Within HSE06 ΔSCF on r2SCAN+rVV10 geometries, a surface Ge atom (bonded to O and 3 Ge; 1.7 Å below the surface's top heavy atom; one of 4 alike) of Ge(100)-(2×1), with one OH and one H on each dimer, and every OH on the same side of the row (remark: a 3p hole stands in for the 3d one) is found to have a core-level Ge 3d5/2 binding energy (from the vacuum level, calibrated to one measured line) of 34.47 eV and a core-level Ge 3d5/2 binding-energy shift (relative to the substrate's own line) of 0.52 eV. Within PBEsol ΔSCF on r2SCAN+rVV10 geometries, a surface Ge atom (bonded to H, 2 Si and Ge; level with the surface's top heavy atom; one of 2 alike) of hydrogen-passivated Si<sub>0.5</sub>Ge<sub>0.5</sub>(100)-2×1 surface (one H on each dimer atom) (remark: one random arrangement of the alloy; a 3p hole stands in for the 3d one) is found to have a core-level Ge 3d5/2 binding energy (from the vacuum level, calibrated to one measured line) of 33.88 eV and a core-level Ge 3d5/2 binding-energy shift (relative to the substrate's own line) of 0.19 eV.